Simulation summary

| formula | case | method | remark | molecular E_ads, negative for exothermic adsorption [eV] |
|---|---|---|---|---|
| amorphous HfO2 with 6.7 OH/nm² | bis(ethylbenzene)molybdenum adsorbed, 1.19 nm² surface unit cell | r2SCAN+rVV10 | not checked against measurements; crowded by its periodic images; one patch of a glass that a learned potential made | -1.40 |